DFT results

Ag2V3SbS6 in P31m, chlorine substitutional on sulfur (Cl_S) (3-fold site), 1 in every 18 substituted by LDA => density of states within about 0.4 eV of the Fermi level 0.522 states/eV per atom